DFT results

With r2SCAN, we obtain for TcMn2B [Pnma] a G of 117 GPa and a tensile modulus of 287 GPa.
Calculations on chromium gallium carbide (Cr2GaC) [P63/mmc, #194] with r2SCAN yield a G of 95 GPa and a tensile modulus of 232 GPa.
Calculations on FeLaPbSrO6 [P21, #4] with r2SCAN+U yield a G of 65 GPa and a tensile modulus of 170 GPa.
Calculations on vanadium manganese silicide (V7Mn8Si) [Pm-3m, #221] with r2SCAN yield a G of 83 GPa and a tensile modulus of 195 GPa.
Calculations on ZnFe6Ta3GeSb [Imm2, #44] with r2SCAN yield a G of 96 GPa and a tensile modulus of 242 GPa.
Calculations on V2Mn3Al intermetallic [P-3m1, #164] with r2SCAN yield a G of 85 GPa and a tensile modulus of 197 GPa.
Calculations on Be4BO4N [Cmc21, #36] with r2SCAN yield a G of 198 GPa and a tensile modulus of 472 GPa.
With r2SCAN+rVV10, we obtain for LaNiCu2 intermetallic [Pmma, #51] a G of 31 GPa and a tensile modulus of 84 GPa.